DFT results

optB88-vdW gives Al2Ni5Co in I4/mmm (remark: doubtful: it includes the strain energy of another functional's geometry) a ΔE_mix vs. Pm-3m Ni3Al and Pm-3m Co3Al of 13.70 meV/atom.